First-principles data

Q: What does GGA-PBEsol give for the band of the antisymmetric Si-C stretch of CH3 bonded to Si (mixed with the rock of CH3 bonded to Si; one mode per cell) at the reacting site after the step SiMe3(NMe2) → SiMe3* + NMe2* on clean low-quartz SiO2(0001) terminated by siloxane bridges (1.4 nm² cell) (remark: not checked against measurements; the product may have lower forms; rough, from few k-points)?
A: The infrared intensity (per cell, summed over both in-plane directions) is 1.4 km/mol.